Simulation summary

rhombohedral Li$_2$NbO$_6$Ta [R3, no. 146], under biaxial strain of +1% in the (0001) plane
functional: SevenNet-0 (machine-learned potential)
volume: 11.1 Å³ per atom